Computed values

| Formula | Symmetry | System | Theory | Remark | Result |
|---|---|---|---|---|---|
| a-SiO2 (4.1 OH/nm²) | - | band of the rock of CH3 bonded to N (mixed with the rock of CH3 bonded to C; the lower in wavenumber of 2 such; 4 modes per cell) at the reacting site after the step O-H* + O-Hf(NEtMe)3* → (O)2Hf(NEtMe)2* + HNEtMe (earlier: Hf(NEtMe)4 binds at O-H and loses NEtMe as HNEtMe), supercell cross-section 1.5 nm² | r²SCAN+rVV10 | such values missed their lab check in r2SCAN+rVV10; one small patch, and a learned potential made the glass; the product may have lower forms | harmonic wavenumber ν̃ probed by a surface-normal electric field 1117 cm-1; harmonic wavenumber for an electric field parallel to the surface 1111 cm-1 |
| rhombohedral LaAlO3 | R-3c | Hf on Al's site next to a vacancy of O, in its lowest form at each charge | r²SCAN | rough, as the host's stress is far from linear; not checked against measurements | lowest principal value of the elastic dipole tensor for q = +1, E_F = E_VBM (positive = expansive) 12.3 eV; intermediate principal value of the elastic dipole tensor (positive = expansive) for charge state +1, Fermi level at the VBM 16.5 eV; P_max(q = +1, E_F = E_VBM), largest eigenvalue of the elastic dipole tensor (positive = expansion) 16.9 eV |
| lone Pd ad-atom on Nb(110) | - | - | transition-state theory on RPBE with r²SCAN+rVV10's prefactor | the same calculation in r2SCAN+rVV10 missed its lab check on barriers | jump rate per path along the easiest diffusion direction at 25 °C 160000 s⁻¹; jump rate per path along the easiest diffusion direction at 100 °C 3.9e+06 s⁻¹; jump rate per path along the easiest diffusion direction at 250 °C 1.5e+08 s⁻¹; jump rate per path along the easiest diffusion direction at 400 °C 1.2e+09 s⁻¹ |
| amorphous In-Ga-Zn-O (In:Ga:Zn = 1:3:6) | - | Ga atom (bonded to 5 O at 1.87 to 2.01 Å), melt-quench model no. 7, without defects | LAK on r²SCAN geometries | such values missed their lab check; a learned potential made the glass | gallium-71 quadrupolar coupling C_Q -7.9 MHz |
| O vacancy near the amorphous HfO2/amorphous Al2O3 interface | - | a-Al2O3 side, 0.1 Å from interface 1, local coordination 1 Al + 2 Hf | r²SCAN | one site in one model; the glass itself may hold the carrier; the defect moves or rebonds away from this site; a lower structure may be missing; the same calculation in HSE06 missed its lab check | defect level (+2/-1) above E_V of a-HfO2 4.09 eV |
| NiSi | Pnma | O migration by the interstitial mechanism, in the slowest direction, along [100] | PBEsol + harmonic transition-state theory on rescaled r²SCAN geometries and vibrations | not checked against measurements | base-10 logarithm of the diffusivity D (m²/s) at 100 °C -17.3; base-10 logarithm of the diffusivity D (m²/s) at 400 °C -12.4; base-10 logarithm of the diffusivity D (m²/s) at 800 °C -10.2; activation energy for diffusion from the Arrhenius slope at 400 °C 0.80 eV; log10 of the diffusion pre-exponential factor D_0 (m²/s) at 400 °C -6.4 |
| interstitial O near the interface of monoclinic HfO2(001) on amorphous SiO2 | - | 6.3 Å into the monoclinic HfO2 from interface 1, bonded to 3 Hf + 1 O at charge +2, bonded to 3 Hf at charge -2 | HSE | one site in one model | M_tot (spin) for charge state +2 0.00 μ_B; d(O–O), shortest bond of the O atom, q = +2 1.448 angstrom; IAO atomic charge of O for the defect in charge state +2 -0.38 e |
| polar orthorhombic ZrO2 (space group 29) with a cation-site Sn fraction of 6.25% | - | on a (111) polar-phase template at -2% epitaxial strain, in its own energetically favored orientation, one Zr30Sn2O64 quasirandom configuration | r²SCAN | not checked against measurements | smallest of the three pseudocubic lattice parameters 5.038 angstrom; intermediate pseudocubic lattice parameter 5.055 angstrom; largest pseudocubic lattice parameter 5.246 angstrom |
| initially bare ZrN(100), after adsorbing 9.5 Cl per nm² | - | 0.84 nm² cell | rev-vdW-DF2//r²SCAN+rVV10 | - | surface work function 6.04 eV; Δφ vs. the unmodified surface 3.32 eV |
| fluorinated monoclinic HfO2(-111) with a surface F density of 18.3 × 10¹⁴ cm⁻² | - | C atom (bonded to 3 H and In; one of 2 alike) of intact adsorbed InMe3, surface coverage 0.76 nm⁻² | r²SCAN on r²SCAN+rVV10 geometries | the surface is metastable, as it has a lower form; partly dissociated, with a bond stretched by over 18%; at best metastable, as a reacted form is lower; a bond of the surface opens | ground-state Bader charge of C -0.41 e; q_Bader(C) with the core hole (hole charge included) -1.23 e; number of electrons gained by the adsorbate on core-hole formation from Bader analysis, which overestimates the charge transfer 0.12; range of initial-state C 1s core-level shifts among like atoms (max − min) 0.08 eV |
| thermal ALD of Ir on Ir(111) from Ir(hfac)(CO)2, then SiH4 | - | doses: 10 Pa for 2 s then 100 Pa for 10 s, with 5 s purges, hfac: hexafluoroacetylacetonate | a mean-field microkinetic model on optB88-vdW//rev-vdW-DF2 (worse than guessing on published processes) | this model missed its lab check; the model has no sink for the precursor's carbon, so any that stays limits growth; no growth of Ir, with solid Si favoured; that may be false, as this functional puts deposition too far uphill | net growth per cycle of iridium at a deposition temperature of 400 °C 0.00 atoms/nm² |
| zinc-blende-type GaN alloyed with Mg and Sn at cation fractions of 16.7% and 16.7%, respectively | - | zero stress, one Ga32Mg8Sn8N48 special quasirandom structure (SQS) | HSE06 on r²SCAN+rVV10 geometries | not checked against measurements | total energy difference with respect to the wurtzite phase 8.0 meV per formula unit |
| AlMe2(OiPr) adsorbed on bare β-Ga2O3(010) | - | coverage 0.73 per nm², reacted: split into AlC4H10O (on Ga and O) and CH3 (on Ga), 1 Al-C bond opened | ωB97M-V//r²SCAN+rVV10 | not checked against measurements; counts from the monomer, though the vapour can be largely dimers; the surface is metastable, as it has a lower form; other products may be lower | energy of reactive adsorption from the gas phase, negative for exothermic adsorption -6.54 eV |
| wurtzite GaN | P63mc | interstitial platinum (Pt_i), charge +3, spin 1/2, about C1 symmetry, nucleus: Pt with 6 N at 2.05 to 2.40 Å and 4 Ga at 2.40 to 2.71 Å, part of the defect and with the most spin | PBEsol on HSE06 geometries | transition-metal guests' couplings missed their lab check; this charge is never the stable one; much of the isotropic part may be the PAW potential's error; the orbital term is left out, and may be large | ¹⁹⁵Pt isotropic hyperfine constant 363 MHz |
| Ta(NH2)Br5* isomerization to Ta(HBr)(NH)Br4* on ε-TaN(10-11) (N termination) | - | - | optB88-vdW//rev-vdW-DF2 | the same calculation in rev-vdW-DF2 missed its lab check; only an estimate, as no saddle converged; the top lies below the separated reactants or products | activation energy from the adsorbed reactant 0.82 eV |
| SiO2 on Si0.75Ge0.25(001) strained to Si | - | Si atom (bonded to 3 Si at 2.33 to 2.34 Å and 1 Ge at 2.37 Å; 2.6 Å from the defect's centre; 8.9 Å into the Si0.75Ge0.25 from the interface) at interstitial H (charge -1; 8.9 Å into the Si0.75Ge0.25 from the interface) in a stack | HSE | one small model of the interface; the alloy is an ordered stand-in | ground-state IAO charge of Si 0.01 e |
| clean Mo(110) | - | band of the Pt-C stretch of CH3 bonded to two Mo and Pt (mixed with the Pt-C stretch of CH3 bonded to Pt; one mode per cell) at the reacting site after the step Pt(MeCp)Me3 → Pt(MeCp)Me2* + Me*, supercell cross-section 1.1 nm² | r²SCAN+rVV10 | not checked against measurements; other bonds also changed, which the equation doesn't show; the product may have lower forms | I_IR per cell (E ⊥ surface) 1.5 km/mol |
| Co(tmeda) adsorbed on Al/Co-terminated CoAl(110) precovered with 5.5 AlCl per nm² | - | 0.91 nm² cell, tmeda: tetramethylethylenediamine | optB88-vdW//rev-vdW-DF2 | the same calculation in rev-vdW-DF2 missed its lab check on clean surfaces; an adsorbed state may be short-lived; it binds differently on the clean surface | coverage-induced change in adsorption energy from the clean surface (positive if weaker) 0.54 eV |
| alpha-Al2O3 | R-3c | Ta on Al's site, neutral, 2 unpaired electrons, 1e20 defects/cm³, averaged over directions | HSE06 (partly with r²SCAN force constants) + T-matrix and Boltzmann transport | the same calculation in r2SCAN missed its lab check; leaves out scattering by the defect's spin or reorientation; may not be converged in the phonon mesh; the force constants are rough | lattice contribution to thermal conductivity at room temperature including boundary scattering with L_b = 20 nm 10.2 W/m-K; lattice contribution to thermal conductivity at room temperature including boundary scattering with L_b = 100 nm 14.7 W/m-K; lattice contribution to thermal conductivity at room temperature including boundary scattering with L_b = 1000 nm 19.8 W/m-K |
| holmium-doped ZrO2 in the polar Pca2_1 phase, Ho on 6.25% of cation sites with compensating V_O on 1.56% of O sites | - | zero stress, one Zr30Ho2O63 special quasirandom structure (SQS) | r²SCAN+rVV10 | - | average transverse effective charge Z*_T of Ho 3.97 e; average transverse effective charge Z*_T of Zr 5.34 e; average transverse effective charge Z*_T of O -2.67 e |
| NbOClBr monolayer, NbOI2 structure type, alternately Cl- and Br-bridged, dimerized across Cl | - | relaxed from a polar start | r²SCAN | not checked against measurements | calculated E_gap 1.1 eV |
| reaction Hf(CH3)2Cp2(g) + SiHCl3(g) + 8 H2(g) → HfSi(s) + 9/2 C2H4(g) + 3 CH4(g) + 3 HCl(g) | - | - | rev-vdW-DF2 | this method missed its lab check, putting depositions too far uphill | E_elec(products) − E_elec(reactants) 0.24 eV; reaction free energy ΔG(T = 200 °C, p_i = 1 bar for each gas) 0.08 eV; reaction free energy ΔG(T = 300 °C, p_i = 1 bar for each gas) -0.16 eV; reaction free energy ΔG(T = 400 °C, p_i = 1 bar for each gas) -0.36 eV |
| clean Ru(0001) | - | surface Ru atom (bonded to 9 Ru, and to 2 C of the adsorbate; 0.1 Å above the adsorbate-free surface's top heavy atom; one of 2 alike) beside intact adsorbed CpH, surface coverage 0.99 nm⁻² | r²SCAN+rVV10 | - | minimum Ru–Ru bond length 2.65 angstrom; longest Ru–Ru bond length 2.73 angstrom; shortest Ru–C bond length to the adsorbate 2.17 angstrom; max. Ru-C bond length (substrate-adsorbate) 2.25 angstrom |
| MoN | Pnma | interstitial sulfur (S_i), S on the N site with the host atom pushed off it, p(S2) = 1 bar, assuming no compound formation | r²SCAN | not checked against measurements; the defect's cell may have distorted, which slightly raises its energy; the small cell strains the interstitial, raising its energy | log₁₀ solubility of S (S/host atomic ratio) at 100 °C -52.2; log₁₀ solubility of S (S/host atomic ratio) at 400 °C -31.1; log₁₀ solubility of S (S/host atomic ratio) at 800 °C -21.3 |